First-principles data

Q: What does MACE-MPA-0 (machine-learned potential) give for ScBPAs [R3m]?
A: The volume is 18 Å³ per atom.

Q: What does DFT (PBE) give for Cu2SSe [P3m1]?
A: The density of states within about 0.2 eV of the Fermi level is 0.812 states/eV per atom.

Q: What does r2SCAN meta-GGA give for 4H-SiC (started as P63mc (form 2)) (remark: doubtful: it includes the strain energy of another functional's geometry)?
A: The energy relative to the P3m1 structure is -0.05 meV/atom.

Task: estimate the DFT-LDA result for ScCl [R-3m].
Answer: theoretical band gap 0.0 eV

Task: estimate the DFT (PBEsol) result for MoFeSn [P63/mmc] (-3% biaxial strain in the (0001) plane).
Answer: lattice constant a 4.329 Å, lattice constant c 5.444 Å, density 10.17 g/cm³, mean distance to the nearest neighbour 2.574 Å, shortest distance from Mo to its first shell of neighbours 2.722 Å and longest distance from Mo to its first shell of neighbours 2.846 Å

Q: What does DFT (PBE) give for GeSiO4 [F-43m]?
A: The mean electron mass is 0.46 electron masses.

Task: estimate the DFT (PBEsol) result for CuGaSn [I4mm].
Answer: volume 18 Å³ per atom

Q: What does PET-OMAD-S (machine-learned potential) give for Ta2O5 [Pmmn] (-2.25% biaxial strain in the (100) plane, other dimensions held) (remark: doubtful)?
A: The energy relative to the unstrained cell is 25.76 meV/atom and the mean in-plane stress, positive in tension is -13.55 GPa.

Task: estimate the DFT (PBE) result for CaRuO3 [I4/mcm].
Answer: lattice constant a 5.435 Å, lattice constant c 7.936 Å, density 5.360 g/cm³ and mean distance to the nearest neighbour 2.076 Å

Task: estimate the PET-MAD-S 1.6 (machine-learned potential) result for K2Pb2PSb [P3m1] (on the lattice of K2Sn2PSb).
Answer: shear modulus (Hill average) 16.56 GPa, Young's modulus (Hill average) 41.91 GPa, elastic constant C11 53.50 GPa, elastic constant C12 20.76 GPa, elastic constant C13 19.60 GPa and elastic constant C33 42.96 GPa

Task: estimate the PET-MAD-S 1.6 (machine-learned potential) result for Ga3AlP3Sb [Pmm2].
Answer: energy of formation -0.5 eV per atom

Task: estimate the PBE+D4 result for rocksalt RbF [Fm-3m].
Answer: theoretical band gap 5.5 eV
Experiment gives it a band gap of 10.3 eV (NaCl structure).

Q: What does r²SCAN+rVV10 give for Pb2BiTaO6 [Pmm2]?
A: The mean electron mass is 0.54 electron masses.

Task: estimate the SevenNet-l3i5 (machine-learned potential) result for TiGaO3 [R3c].
Answer: volume 11 Å³ per atom

Task: estimate the GFN1-xTB (tight binding) result for RuNi3Si8 [Cmmm] (remark: without LO-TO splitting).
Answer: top optical phonon 306 cm⁻¹

Task: estimate the revPBE result for NaCrO2 [C2/m] (+3% uniaxial strain along [001]).
Answer: theoretical band gap 1.7 eV

Q: What does r2SCAN meta-GGA give for GeO2 [I4_1/amd] (remark: doubtful: it includes the strain energy of another functional's geometry)?
A: The energy relative to the P6222 structure is -86.20 meV/atom.

Q: What does PBE+U give for Eu2Mn12P7 [P-6]?
A: The energy of formation is -0.6 eV per atom.

Task: estimate the DFT (PBEsol) result for Sr2HfTiO6 [Amm2] (-1% biaxial strain in the (001) plane) (remark: doubtful).
Answer: hole mass (harmonic mean over directions) 1.311 m_e

Task: estimate the MACE-MPA-0 (machine-learned potential) result for AgAsS2 [R-3m].
Answer: elastic constant C44 15.06 GPa, Poisson's ratio (Hill average) 0.359, longitudinal speed of sound in a polycrystal 4.303 km/s, transverse speed of sound in a polycrystal 2.020 km/s and elastic Debye temperature 252.2 K

Task: estimate the PBE+D3(BJ) result for Ti4S5Se3 [P3m1] (P3m1 order with 10% unlike pairs).
Answer: theoretical band gap 0.0 eV

Task: estimate the DFT (PBEsol) result for B20 NiSi (+2% uniaxial strain along [001], other dimensions held).
Answer: density of states within about 0.2 eV of the Fermi level 0.339 states/eV per atom, energy relative to the unstrained cell 3.167 meV/atom and uniaxial stress, positive in tension 4.559 GPa

Q: What does r2SCAN meta-GGA give for Ti3Co3GeSi2 [P-6]?
A: The energy of formation is -0.7 eV per atom.

Q: What does optB86b-vdW give for InH2F [P4/mmm] (+0.75% uniaxial strain along [001])?
A: The density of states within about 0.2 eV of the Fermi level is 0.067 states/eV per atom.